Calculated properties

With HSE06, we obtain for a gallium vacancy defect next to an arsenic-on-nitrogen substitution (VGa–AsN) in hexagonal GaN (charge -2, spin 1/2, about Cs symmetry, nucleus: Ga with 4 N at 1.87 to 1.97 Å, 3.38 Å from the atom with the most spin, mean of 2 alike) (remark: the isotropic part lacks core polarization) a principal ⁶⁹Ga hyperfine value (smallest in size) of -19.5 MHz, a principal ⁶⁹Ga hyperfine value (middle in size) of -19.9 MHz and a principal ⁶⁹Ga hyperfine value (largest in size) of -20.3 MHz.